With r2SCAN+rVV10, we obtain for CuRhBr4 (copper rhodium bromide) (space group P2/m, No. 10) a net magnetic moment μ of 0.00 Bohr magnetons per atom.
Calculations on B2 osmium monosilicide with r²SCAN yield a net magnetic moment μ of 0.00 Bohr magnetons per atom.
Calculations on Zr2NSe2 (space group R-3m) with r²SCAN yield a net magnetic moment μ of 0.00 Bohr magnetons per atom.
Calculations on YNbB4 (yttrium niobium boride) (space group Pbam, No. 55) with r²SCAN yield a net magnetic moment μ of 0.00 Bohr magnetons per atom.
With r²SCAN, we obtain for the Li-Er-Pd compound LiEr2Pd6 (space group Fm-3m, No. 225) (remark: 4f moments left out) a net magnetic moment μ of 0.00 Bohr magnetons per atom.
Calculations on Ca2AcCu3O6 (calcium actinium copper oxide) (space group P4/mmm, No. 123) with r2SCAN+rVV10 yield a net magnetic moment μ of 0.00 Bohr magnetons per atom.
Calculations on the Pt-Ag-Hg compound Pt4Ag4Hg (space group I4/mmm, No. 139) with r²SCAN yield a net magnetic moment μ of 0.00 Bohr magnetons per atom.
With r2SCAN+rVV10, we obtain for PtSnTe (platinum tin telluride) (space group Pca2_1, No. 29) a net magnetic moment μ of 0.00 Bohr magnetons per atom.
With r2SCAN+rVV10, we obtain for Rb2BeTiO4 (space group Cc) a net magnetic moment μ of 0.00 Bohr magnetons per atom.
With r²SCAN, we obtain for BeB2C2 (space group Pbcm) a net magnetic moment μ of 0.00 Bohr magnetons per atom.
Calculations on CaLaOs4B4 (space group P4/mmm) with r2SCAN+rVV10 yield a net magnetic moment μ of 0.00 Bohr magnetons per atom.
With r²SCAN, we obtain for Li2GeSe3 (space group Cmc2_1, No. 36) a net magnetic moment μ of 0.00 Bohr magnetons per atom.
With GGA-PBEsol, we obtain for L12 ThRh3 a net magnetic moment μ of 0.00 Bohr magnetons per atom.
With r²SCAN, we obtain for cubic rubidium hexafluoromanganate(IV) a net magnetic moment μ of 0.33 Bohr magnetons per atom.
With GGA-PBE, we obtain for Cu3TaSe3S (space group R3m) a net magnetic moment μ of 0.00 Bohr magnetons per atom.
With optB86b-vdW, we obtain for cadmium hydroxyfluoride (space group Pmn2_1, No. 31) a net magnetic moment μ of 0.00 Bohr magnetons per atom.
With HSE, we obtain for InBF4 (space group F-43m) a net magnetic moment μ of 0.00 Bohr magnetons per atom.
Calculations on NaCuTe (space group P4/nmm) with r²SCAN yield a net magnetic moment μ of 0.00 Bohr magnetons per atom.
Calculations on Sr4H4I3Br (space group P3m1) with r2SCAN+rVV10 yield a net magnetic moment μ of 0.00 Bohr magnetons per atom.
With r²SCAN, we obtain for K2TlAsS3 (space group Cm, No. 8) a net magnetic moment μ of 0.00 Bohr magnetons per atom.
Calculations on rubidium perrhenate (space group R3m, No. 160) with r²SCAN yield a net magnetic moment μ of 0.00 Bohr magnetons per atom.
With r²SCAN, we obtain for Tl2MgF4 (space group I4/mmm) a net magnetic moment μ of 0.00 Bohr magnetons per atom.
With optB86b-vdW, we obtain for Li9Cu4Cl7 (space group Cmmm) a net magnetic moment μ of 0.00 Bohr magnetons per atom.
With GGA-PBEsol, we obtain for LiMg4Sn2 (space group P4/mmm) a net magnetic moment μ of 0.00 Bohr magnetons per atom.